Simulation summary

[DFT (r2SCAN)] TiBi2RuO6 (R3): mh* (harmonic average over directions) = 1.865 m_0
[hybrid DFT (HSE06)] CuAgZnSiSe2Te2 (C2): unit cell dimension a = 8.162 Å, cell length b = 11.97 Å, unit cell dimension c = 5.818 Å, crystal density = 5.496 g/cm³, mean nearest-neighbor separation = 2.454 Å, angle β between the conventional lattice vectors a and c = 133.9 °
[WC] vanadium monoselenide (P63/mmc) (remark: not the ground state): density of states within about 0.2 eV of the Fermi energy = 0.944 states/eV per atom, average Fermi velocity = 2.386 10⁵ m/s, spin polarisation of the electronic states near the Fermi level = 57.05 %, max. atomic spin moment ms = 2.202 μ_B
[DFT (r2SCAN)] Na6SnS4 (P63mc): crystal density = 2.357 g/cm³, mean nearest-neighbor separation = 2.717 Å, unit cell dimension a = 9.462 Å, unit cell dimension c = 6.994 Å, ⟨dNN⟩ (Sn site, 4-fold coordination) = 2.717 Å
[PBE0] C18H10F3NO6S4 (P-1), at a pressure of 3 GPa: calculated minimum direct band gap = 2.387 eV
[hybrid DFT (HSE06)] lead indium niobate (Fm-3m): E_form = -1.81 eV atom⁻¹
[DD-RSH-CAM] C14H12N2O4 (P-1), -0.8% biaxial strain in the (001) plane: calculated band gap = 5.80 eV
[DD-PBE0+SOC] YCuGeS3 (P21/m): calculated minimum direct band gap = 2.155 eV
[DFT (PBEsol)] V4TaC5 (I4/m): lowest q = 0 optical phonon frequency ν_opt (minus sign if imaginary) = 201.1 cm⁻¹
[DFT (r2SCAN)] TiMo2AlC2 (P63/mmc): C33 = 393.2 GPa, C44 = 162.4 GPa, VRH Poisson's ratio = 0.249, polycrystalline longitudinal sound velocity = 7.942 km s⁻¹, polycrystalline shear wave velocity = 4.593 km s⁻¹, θD from elastic constants = 661.7 K
[hybrid DFT (HSE06)] Hf5CrCo4 (P4/mmm): net spin moment = 0.66 μ_B/atom
[DFT (LDA)] C6H4F4Br2As2 (P-1): E_form = -0.37 eV atom⁻¹
[DFT (PBEsol)] TaMoCN (R-3m): volume per atom = 10.6 Å^3/atom
[DFT (r2SCAN)] Cu2AgSn6 (C2/m), on the lattice of Au2AgSn6 (remark: doubtful: the k-mesh, or the interpolation on it, may be too coarse): density of states within about 0.2 eV of the Fermi energy = 0.397 states/eV per atom
[DFT (LDA)] Bi2SiN2O2 (P-3m1), constrained to the Bi2CN2O2 lattice (remark: doubtful: the gap is so narrow that the bands may be inverted): mh* (harmonic average over directions) = 0.897 m_0
[DFT (LDA)] InGeTe3 (P-31m) (remark: doubtful: it includes the strain energy of another functional's geometry): E_form = -0.14 eV atom⁻¹
[HISS+SOC] Pt6GaGe (I-42m), -1.6% isotropic strain within the (001) plane: density of states within about 0.2 eV of the Fermi energy = 0.451 states/eV per atom
[DFT (PBEsol)] Sc4RuCo (I422), at a pressure of 4 GPa: density of states within about 0.2 eV of the Fermi energy = 1.012 states/eV per atom, Voigt–Reuss–Hill shear modulus = 28.01 GPa, aggregate Young's modulus Y (VRH) = 77.63 GPa, C11 = 168.9 GPa, C12 = 103.7 GPa, C13 = 70.55 GPa
[mBJ] Ba3PbS4 (P4/mmm): electron band mass = 0.32 m_0
[DFT (PBEsol)] Zr2MoGe6 (C222) (remark: without LO-TO splitting): top zone-centre optical mode = 264 cm⁻¹
[DFT (r2SCAN)] SrCa2In4O9 (R32): calculated minimum direct band gap = 2.208 eV
[DFT (r2SCAN)] Cd3Hg2ZnTe6 (Cm), +3% isotropic strain within the (001) plane: strain energy per atom = 12.78 meV per atom, mean in-plane normal stress in the tension-positive convention = 2.026 GPa
[DFT (r2SCAN)] RuAlO4 (P21/c): E_form = -2.01 eV atom⁻¹
[DFT (LDA)] MnPd9Au2 (P4/mmm): volume per atom = 14.5 Å^3/atom